Calculated properties

## InGaTe₃(001) surface in #14, 5.5 Å slab
DFT (PBEsol) results
ionization potential: 5.32 eV